r²SCAN gives TiWRu2 (Cmcm) a DOS within ~0.2 eV of EF of 0.892 states/eV per atom. LDA gives FeCo2Ga intermetallic (Fm-3m) (+1.5% uniaxial strain along [111], other dimensions held) a DOS within ~0.2 eV of EF of 0.358 states/eV per atom, a ⟨vF⟩ of 5.036 10⁵ m/s, a degree of spin polarisation around EF of 29.57 % and a maximum spin magnetic moment on a single atom of 2.672 μB. PBEsol predicts that LiRu (P-6m2) has a DOS within ~0.2 eV of EF of 0.859 states/eV per atom, a ⟨vF⟩ of 5.187 10⁵ m/s, an unscreened plasma energy averaged over polarisation directions of 7.973 eV, an in-plane Drude plasma frequency of 9.756 eV, a Drude plasma energy ħω_p along the c axis of 0.578 eV and a bulk resistivity × MFP, directional mean of 5.404 10⁻¹⁶ Ω m². PBEsol gives TaVW2 (P2/m) (on the lattice of TaNbW2) a DOS within ~0.2 eV of EF of 0.964 states/eV per atom, a ⟨vF⟩ of 4.230 10⁵ m/s, an unscreened plasma energy averaged over polarisation directions of 6.720 eV and a bulk resistivity × MFP, directional mean of 6.708 10⁻¹⁶ Ω m². SOGGA predicts that the potassium silver aluminum fluoride KAgAlF6 (C2) has a DOS within ~0.2 eV of EF of 0.759 states/eV per atom. r²SCAN gives V8Pd intermetallic (I4/mmm) (at 1.5 GPa) a DOS within ~0.2 eV of EF of 0.997 states/eV per atom. rSCAN gives PdCu2Al (F-43m) a DOS within ~0.2 eV of EF of 0.306 states/eV per atom and a ⟨vF⟩ of 11.09 10⁵ m/s. HSE06 predicts that the calcium gold germanide CaAuGe (P-6m2) has a DOS within ~0.2 eV of EF of 0.219 states/eV per atom and a ⟨vF⟩ of 8.837 10⁵ m/s. mTASK predicts that the cesium rubidium mercury fluoride CsRbHgF6 (P3m1) (remark: doubtful: the average over energy may be far from the value at the Fermi level itself, and can even change the other way) has a DOS within ~0.2 eV of EF of 1.135 states/eV per atom. MS2 gives InScCu2O2Te2 (P4mm) a DOS within ~0.2 eV of EF of 0.242 states/eV per atom. optB88-vdW predicts that Bi2Ir intermetallic (Fm-3m) has a DOS within ~0.2 eV of EF of 0.610 states/eV per atom and a ⟨vF⟩ of 6.932 10⁵ m/s. TM gives Ti3GaAl2 (Cmmm) a DOS within ~0.2 eV of EF of 0.801 states/eV per atom.